First-principles data

With r2SCAN meta-GGA, we obtain for Ba8Sb3P (space group Amm2) a mean distance from P to its 9 nearest neighbours of 3.591 Å.